Relaxed structures from a DFT study of Si on Ga's site at the As core of the perfect 60° dislocation in GaAs (F-43m)

They can include metastable forms and reference structures, such as a clean host or a free molecule. Learned potentials proposed many of the starting structures, and made any amorphous part.

The defect in the dipole's cell (As288Ga287Si, net moment 1 μB), relaxed in r2SCAN:
576
Lattice="18.9511 -19.7375 -0.8986 22.6495 19.7375 0.508 0 0 16.0337" pbc="T T T"
As 24.829 -0.434 -0.227
As 23.025 -3.711 0.023
Ga 18.357 -2.895 0.024
Ga 25.329 -2.872 0.018
Ga 23.186 -6.174 0.146
As 20.641 -16.862 0.207
Ga 23.02 -16.027 0.198
As 23.185 -13.56 0.232
Ga 25.549 -12.769 0.241
As 25.606 -10.278 0.226
Ga 20.929 -9.454 0.227
As 20.88 -6.994 0.176
As 27.96 -6.927 0.203
Ga 16.285 -6.2 0.25
As 16.127 -3.766 0.164
As 30.339 -3.441 0.187
Ga 16.12 -16.033 0.269
As 16.273 -13.578 0.332
Ga 18.578 -12.741 0.268
As 18.625 -10.287 0.276
Ga 27.953 -9.448 0.261
Ga 30.301 -5.999 0.268
Ga 14.074 -9.481 0.403
As 14.026 -7.061 0.423
As 11.28 -0.585 0.355
As 11.785 -10.279 0.518
Ga 11.708 -3.012 0.464
Ga 32.875 -2.741 0.492
Ga 9.493 -6.338 0.64
As 7.178 -7.03 0.731
As 40.423 -0.439 0.663
As 33.497 -0.318 0.737
Ga 35.907 0.447 0.692
As 9.506 -3.948 0.762
As 36.457 2.87 0.839
Ga 5.175 -2.86 0.879
Ga 1.197 0.439 1.044
Ga 32.138 3.975 1.009
Ga 34.443 7.052 0.965
As 5.713 -0.442 1.062
Ga 8.13 0.325 1.07
As 8.79 2.733 1.12
As 29.902 3.115 1.144
As 32.131 6.364 1.062
Ga 11.323 3.345 1.209
As 11.315 5.936 1.204
Ga 27.565 7.084 1.241
Ga 29.822 10.297 1.169
Ga 13.639 6.886 1.306
As 13.652 9.417 1.261
As 27.53 9.506 1.259
Ga 15.995 10.253 1.34
Ga 22.97 10.276 1.349
As 16.061 12.746 1.349
Ga 25.333 13.588 1.342
As 16.23 2.773 1.445
Ga 25.448 3.746 1.409
As 18.393 6.126 1.397
As 25.317 6.192 1.351
Ga 20.7 6.968 1.396
As 20.664 9.432 1.372
As 23.027 12.733 1.379
Ga 18.421 13.548 1.394
As 25.505 16.04 1.421
As 14.423 -0.651 1.472
As 23.215 2.858 1.5
Ga 18.532 3.656 1.475
As 18.619 16.015 1.456
Ga 20.994 16.861 1.465
Ga 16.616 0.307 1.705
Ga 23.634 0.42 1.74
As 21.384 -0.446 1.769
As 28.279 -0.359 1.77
Ga 21.809 -2.887 2.002
As 19.537 -3.723 2.053
As 26.611 -3.66 2.065
Ga 28.953 -2.773 2.12
Ga 30.27 0.908 2.064
Ga 19.532 -16.022 2.219
Ga 22.035 -12.734 2.237
As 22.092 -10.269 2.232
Ga 24.423 -9.455 2.221
As 24.392 -6.979 2.165
Ga 19.707 -6.176 2.177
Ga 26.72 -6.141 2.184
Ga 14.978 -2.91 2.174
As 17.195 -16.882 2.26
As 19.706 -13.564 2.264
As 29.12 -10.343 2.274
Ga 17.487 -9.464 2.289
As 17.431 -7.021 2.254
As 31.476 -6.9 2.3
Ga 15.181 -12.727 2.354
As 15.201 -10.294 2.392
Ga 12.874 -6.265 2.442
Ga 33.852 -6.131 2.448
Ga 10.639 -9.516 2.547
As 12.787 -3.857 2.454
As 34.013 -3.643 2.502
As 10.617 -7.118 2.615
Ga 36.448 -2.866 2.566
As 36.962 -0.433 2.684
Ga 39.342 0.422 2.672
Ga 6.079 -6.203 2.759
Ga 8.471 -3.087 2.809
Ga 32.57 0.734 2.786
As 6.167 -3.772 2.859
Ga 35.461 3.795 2.864
As 35.537 6.217 2.948
As 2.272 -0.416 3.041
As 33.17 3.09 2.982
As 9.074 -0.725 3.095
Ga 4.655 0.434 3.069
As 5.196 2.863 3.099
Ga 7.64 3.618 3.13
As 7.755 6.106 3.147
Ga 30.996 7.121 3.091
Ga 28.761 3.908 3.166
As 28.718 6.315 3.228
Ga 10.143 6.854 3.197
As 30.965 9.522 3.151
Ga 12.486 10.301 3.244
As 12.667 2.642 3.252
As 14.872 6.101 3.337
As 24.112 9.454 3.345
Ga 26.394 10.308 3.279
As 26.429 12.743 3.329
Ga 13.21 0.152 3.382
As 26.6 2.913 3.419
Ga 14.969 3.612 3.389
As 21.878 6.154 3.405
Ga 17.199 6.95 3.386
Ga 24.158 7.005 3.357
As 17.176 9.43 3.353
Ga 19.505 10.255 3.375
As 19.57 12.722 3.395
Ga 21.9 13.56 3.393
Ga 24.433 16.888 3.439
As 19.758 2.845 3.508
Ga 22.032 3.697 3.484
As 22.097 16.019 3.458
As 17.907 -0.463 3.744
Ga 20.16 0.4 3.723
Ga 27.052 0.498 3.725
As 24.835 -0.436 3.785
As 23.027 -3.712 4.034
Ga 18.352 -2.889 4.04
Ga 25.331 -2.873 4.028
As 20.637 -16.861 4.213
Ga 23.016 -16.022 4.205
As 23.185 -13.557 4.237
Ga 25.55 -12.765 4.246
As 25.606 -10.276 4.232
Ga 20.928 -9.455 4.237
As 20.88 -6.996 4.187
As 27.962 -6.931 4.208
Ga 23.186 -6.175 4.157
As 16.128 -3.783 4.161
As 30.34 -3.441 4.194
Ga 16.119 -16.033 4.279
As 16.272 -13.578 4.344
Ga 18.578 -12.742 4.279
As 18.624 -10.288 4.288
Ga 27.956 -9.454 4.262
Ga 16.28 -6.213 4.265
Ga 30.302 -6 4.273
Ga 14.069 -9.477 4.412
As 14.016 -7.057 4.429
As 11.176 -0.637 4.393
As 11.784 -10.283 4.53
Ga 11.653 -3.019 4.459
Ga 32.877 -2.741 4.5
Ga 9.476 -6.363 4.645
As 7.163 -7.046 4.74
As 40.413 -0.438 4.665
As 33.499 -0.318 4.746
Ga 35.91 0.447 4.702
As 9.475 -3.981 4.772
As 36.457 2.871 4.848
Ga 5.173 -2.856 4.888
Ga 1.18 0.442 5.041
Ga 32.138 3.974 5.018
Ga 34.443 7.049 4.975
As 5.716 -0.441 5.074
Ga 8.151 0.332 5.078
As 8.82 2.745 5.13
As 32.13 6.362 5.072
As 29.902 3.113 5.153
Ga 11.359 3.43 5.213
As 11.315 5.985 5.228
Ga 27.561 7.078 5.249
Ga 29.814 10.285 5.177
Ga 13.648 6.91 5.315
As 13.656 9.434 5.271
As 27.522 9.498 5.267
Ga 16 10.263 5.348
Ga 25.333 13.588 5.349
As 16.246 2.82 5.446
Ga 25.444 3.742 5.416
As 18.402 6.143 5.406
As 25.313 6.187 5.358
Ga 20.708 6.976 5.405
As 20.668 9.438 5.38
Ga 22.973 10.278 5.357
As 23.028 12.735 5.387
As 16.063 12.753 5.357
Ga 18.423 13.552 5.401
As 25.505 16.039 5.428
As 23.21 2.856 5.505
Ga 18.548 3.676 5.486
As 18.618 16.017 5.463
Ga 20.992 16.861 5.471
As 14.451 -0.564 5.569
Ga 16.678 0.372 5.692
Ga 23.627 0.418 5.743
As 21.374 -0.447 5.766
As 28.28 -0.36 5.782
Ga 21.807 -2.886 6.01
As 19.535 -3.723 6.061
As 26.612 -3.66 6.073
Ga 14.943 -2.936 6.125
Ga 28.955 -2.774 6.129
Ga 30.27 0.907 6.077
Ga 19.532 -16.024 6.228
Ga 22.037 -12.735 6.245
As 22.094 -10.27 6.241
Ga 24.424 -9.455 6.229
As 24.394 -6.979 6.174
Ga 19.705 -6.176 6.186
Ga 26.721 -6.141 6.189
As 17.196 -16.884 6.268
As 19.707 -13.566 6.274
As 29.119 -10.324 6.286
Ga 17.486 -9.465 6.302
As 17.429 -7.023 6.268
As 31.478 -6.892 6.309
Ga 15.178 -12.721 6.365
As 15.196 -10.285 6.405
Ga 12.872 -6.256 6.45
Ga 33.855 -6.126 6.457
As 12.753 -3.844 6.452
As 34.015 -3.64 6.511
Ga 10.639 -9.513 6.558
As 10.614 -7.115 6.624
Ga 36.451 -2.864 6.575
As 36.966 -0.432 6.694
Ga 39.349 0.42 6.684
Ga 6.075 -6.203 6.768
Ga 8.465 -3.086 6.816
Ga 32.571 0.734 6.796
As 6.161 -3.772 6.869
Ga 35.462 3.795 6.874
As 2.243 -0.417 7.037
Ga 4.609 0.443 7.048
As 33.171 3.09 6.991
As 35.538 6.218 6.959
As 9.031 -0.715 7.128
As 5.195 2.865 7.1
Ga 7.645 3.625 7.127
Ga 30.995 7.121 7.1
Ga 28.76 3.908 7.174
As 7.754 6.115 7.152
As 28.717 6.315 7.236
Ga 10.136 6.883 7.211
As 30.965 9.522 7.159
As 12.662 2.703 7.267
As 14.876 6.115 7.346
Ga 12.487 10.313 7.254
Ga 26.394 10.308 7.288
As 26.427 12.743 7.338
Ga 13.125 0.235 7.418
As 26.598 2.913 7.427
Ga 14.987 3.628 7.404
As 21.883 6.157 7.414
Ga 17.205 6.96 7.395
Ga 24.161 7.007 7.366
As 17.179 9.438 7.362
As 24.113 9.456 7.354
Ga 19.508 10.259 7.384
As 19.57 12.725 7.403
Ga 21.899 13.561 7.401
Ga 24.426 16.886 7.444
As 19.767 2.853 7.518
Ga 22.04 3.701 7.493
As 22.092 16.019 7.465
As 17.914 -0.45 7.745
Ga 20.171 0.407 7.727
Ga 27.046 0.497 7.732
As 24.828 -0.436 7.792
As 23.026 -3.712 8.042
Ga 18.344 -2.883 8.04
Ga 25.33 -2.873 8.036
As 16.107 -3.755 8.148
As 20.639 -16.863 8.222
Ga 23.016 -16.028 8.21
As 23.186 -13.561 8.246
As 25.606 -10.275 8.241
Ga 20.93 -9.455 8.245
As 20.881 -6.995 8.195
As 27.961 -6.921 8.217
Ga 23.187 -6.175 8.165
As 30.342 -3.438 8.204
Ga 16.121 -16.035 8.287
Ga 25.548 -12.765 8.253
Ga 18.58 -12.743 8.288
As 18.626 -10.288 8.299
Ga 27.951 -9.438 8.27
Ga 16.271 -6.194 8.268
Ga 30.304 -5.996 8.284
As 16.274 -13.58 8.35
Ga 14.065 -9.459 8.426
As 14.006 -7.031 8.448
As 11.125 -0.623 8.434
As 11.784 -10.277 8.541
Ga 11.64 -2.998 8.471
Ga 32.878 -2.74 8.51
As 7.164 -7.042 8.748
Ga 9.475 -6.354 8.653
As 40.421 -0.438 8.679
Ga 35.912 0.446 8.711
As 9.469 -3.972 8.784
As 33.501 -0.317 8.755
Ga 5.159 -2.858 8.894
As 36.458 2.87 8.857
Ga 32.138 3.977 9.027
Ga 34.444 7.054 8.985
As 5.632 -0.433 9.056
Ga 8.024 0.325 9.083
Ga 1.192 0.439 9.06
As 8.795 2.733 9.127
As 32.131 6.366 9.081
As 29.902 3.117 9.162
Ga 11.339 3.446 9.223
As 11.308 6 9.237
Ga 29.816 10.288 9.186
Ga 13.647 6.919 9.323
Ga 27.562 7.08 9.258
As 13.657 9.441 9.28
As 27.524 9.5 9.276
Ga 25.446 3.743 9.425
As 18.408 6.15 9.414
As 25.314 6.189 9.367
Ga 20.713 6.98 9.414
As 20.67 9.442 9.389
Ga 16.002 10.268 9.357
Ga 22.974 10.28 9.367
As 23.027 12.736 9.396
As 16.064 12.756 9.366
Ga 18.425 13.554 9.411
Ga 25.33 13.588 9.358
As 25.495 16.038 9.435
As 14.468 -0.55 9.527
As 16.258 2.832 9.457
As 23.213 2.858 9.514
Ga 18.56 3.685 9.495
As 18.62 16.019 9.473
Ga 20.995 16.861 9.482
Ga 16.692 0.387 9.695
As 21.367 -0.444 9.778
As 28.279 -0.358 9.788
Ga 23.623 0.419 9.753
Ga 21.804 -2.884 10.015
As 19.528 -3.718 10.063
As 26.612 -3.659 10.083
Ga 14.941 -2.923 10.132
Ga 28.955 -2.772 10.138
Ga 30.27 0.909 10.082
Ga 19.534 -16.026 10.237
As 22.096 -10.272 10.249
Ga 24.425 -9.455 10.238
As 24.395 -6.98 10.182
Ga 19.704 -6.173 10.192
Ga 26.721 -6.14 10.201
As 17.197 -16.884 10.277
As 19.71 -13.568 10.282
Ga 22.039 -12.737 10.253
As 29.114 -10.309 10.291
Ga 17.486 -9.457 10.307
As 17.425 -7.01 10.271
As 31.478 -6.892 10.32
Ga 15.181 -12.724 10.369
As 15.2 -10.289 10.405
Ga 12.861 -6.213 10.472
Ga 33.855 -6.127 10.467
As 12.736 -3.783 10.486
As 34.016 -3.64 10.521
Ga 10.642 -9.501 10.569
As 10.615 -7.099 10.634
Ga 36.452 -2.865 10.585
As 36.967 -0.433 10.704
Ga 39.35 0.419 10.694
Ga 6.075 -6.197 10.775
Ga 8.456 -3.028 10.81
Ga 32.571 0.734 10.803
As 6.163 -3.768 10.872
Ga 35.462 3.795 10.882
As 33.171 3.09 10.999
As 35.539 6.218 10.966
As 9.016 -0.672 11.056
As 2.259 -0.416 11.062
Ga 4.634 0.437 11.088
As 5.191 2.864 11.11
Ga 7.634 3.622 11.121
Ga 30.998 7.127 11.109
Ga 28.761 3.912 11.183
As 7.749 6.114 11.16
As 28.72 6.32 11.245
Ga 10.122 6.907 11.207
As 30.969 9.53 11.169
As 12.676 2.74 11.264
Ga 12.488 10.313 11.264
Ga 26.395 10.31 11.297
As 26.428 12.745 11.346
Ga 13.287 0.293 11.426
As 26.6 2.916 11.436
Ga 14.995 3.655 11.404
As 14.885 6.134 11.353
As 21.883 6.157 11.425
Ga 17.213 6.97 11.403
Ga 24.161 7.007 11.376
As 17.182 9.445 11.371
As 24.114 9.456 11.364
Ga 19.511 10.264 11.393
As 19.573 12.729 11.413
Ga 21.902 13.563 11.411
As 19.77 2.853 11.527
Ga 22.043 3.701 11.503
As 22.096 16.021 11.477
Ga 24.432 16.887 11.458
Ga 20.158 0.406 11.741
Ga 27.048 0.499 11.739
As 17.891 -0.447 11.77
As 24.83 -0.435 11.799
As 23.025 -3.711 12.047
Ga 18.351 -2.88 12.049
Ga 25.329 -2.872 12.043
As 20.64 -16.863 12.234
Ga 23.018 -16.027 12.223
As 20.881 -6.996 12.199
As 27.961 -6.925 12.229
Ga 23.187 -6.175 12.172
As 16.11 -3.74 12.158
As 30.341 -3.439 12.213
Ga 16.121 -16.035 12.295
As 23.186 -13.56 12.257
Ga 25.549 -12.767 12.263
Ga 18.58 -12.743 12.293
As 18.627 -10.288 12.301
As 25.606 -10.277 12.252
Ga 20.931 -9.456 12.252
Ga 27.952 -9.445 12.287
Ga 16.274 -6.186 12.278
Ga 30.302 -5.998 12.294
As 16.275 -13.58 12.357
Ga 14.071 -9.47 12.423
As 14.016 -7.045 12.436
As 11.786 -10.277 12.547
Ga 32.878 -2.741 12.518
Ga 11.684 -2.944 12.562
As 11.335 -0.496 12.555
Ga 9.492 -6.309 12.661
As 40.421 -0.439 12.69
Ga 35.912 0.446 12.719
As 7.181 -7.019 12.756
As 9.49 -3.912 12.777
As 33.501 -0.318 12.763
Ga 5.175 -2.854 12.902
As 36.459 2.87 12.865
Ga 32.138 3.977 13.035
Ga 34.444 7.054 12.992
As 5.714 -0.439 13.087
Ga 8.147 0.322 13.074
Ga 1.191 0.439 13.074
As 8.799 2.752 13.128
As 32.132 6.366 13.089
As 29.902 3.117 13.17
Ga 11.299 3.522 13.177
As 11.295 6.04 13.228
Ga 29.826 10.306 13.194
Ga 13.647 6.912 13.333
Ga 27.566 7.088 13.267
As 13.656 9.435 13.292
As 27.533 9.51 13.284
Ga 25.448 3.747 13.435
As 18.406 6.15 13.423
As 25.318 6.193 13.376
Ga 20.713 6.982 13.425
As 20.67 9.442 13.398
Ga 16 10.262 13.369
Ga 22.975 10.281 13.376
As 23.029 12.737 13.406
As 16.063 12.752 13.377
Ga 18.423 13.551 13.421
Ga 25.334 13.59 13.368
As 25.507 16.041 13.447
As 16.273 2.827 13.452
As 23.214 2.86 13.525
Ga 18.571 3.689 13.507
As 18.62 16.017 13.483
Ga 20.994 16.861 13.492
As 14.522 -0.53 13.597
As 21.372 -0.444 13.785
As 28.278 -0.358 13.796
Ga 16.754 0.406 13.781
Ga 23.626 0.421 13.758
Ga 21.807 -2.884 14.023
As 19.534 -3.723 14.069
As 26.61 -3.659 14.091
Ga 28.953 -2.773 14.146
Ga 30.269 0.909 14.089
Ga 19.533 -16.024 14.246
Ga 24.424 -9.456 14.248
As 24.393 -6.98 14.19
Ga 19.707 -6.176 14.197
Ga 26.72 -6.141 14.21
Ga 14.973 -2.94 14.18
As 17.197 -16.883 14.286
As 19.708 -13.566 14.29
Ga 22.037 -12.736 14.263
As 22.094 -10.271 14.257
As 29.117 -10.327 14.309
Ga 17.487 -9.462 14.311
As 17.429 -7.017 14.273
As 31.477 -6.896 14.328
Ga 15.181 -12.724 14.376
As 15.2 -10.29 14.411
Ga 12.886 -6.279 14.472
Ga 33.853 -6.128 14.476
As 12.791 -3.864 14.486
As 34.014 -3.641 14.529
Ga 10.64 -9.502 14.572
As 10.617 -7.099 14.636
Ga 36.45 -2.865 14.594
Si 12.527 0.242 14.599
As 36.966 -0.433 14.712
Ga 39.348 0.421 14.703
Ga 6.082 -6.195 14.785
Ga 8.475 -3.071 14.836
Ga 32.569 0.734 14.81
As 6.172 -3.765 14.885
Ga 35.462 3.794 14.889
As 33.171 3.09 15.007
As 35.539 6.217 14.973
As 9.08 -0.711 15.131
As 2.269 -0.418 15.069
Ga 4.651 0.433 15.087
As 12.572 2.635 15.147
As 5.198 2.862 15.121
Ga 7.641 3.622 15.135
Ga 30.998 7.126 15.116
Ga 28.761 3.912 15.191
As 7.753 6.111 15.174
Ga 10.132 6.88 15.241
As 30.968 9.529 15.176
As 28.72 6.319 15.253
Ga 12.486 10.308 15.275
Ga 26.398 10.312 15.305
As 26.6 2.916 15.445
Ga 14.98 3.535 15.408
As 14.844 6.048 15.36
As 21.884 6.158 15.433
Ga 17.181 6.923 15.414
Ga 24.163 7.009 15.384
As 17.165 9.411 15.38
As 24.117 9.458 15.372
Ga 19.497 10.245 15.402
As 19.566 12.715 15.421
As 26.433 12.748 15.355
Ga 21.897 13.557 15.419
As 19.771 2.85 15.539
Ga 22.043 3.703 15.514
As 22.095 16.016 15.485
Ga 24.432 16.886 15.465
Ga 27.048 0.499 15.747
As 17.94 -0.456 15.81
Ga 20.188 0.406 15.761
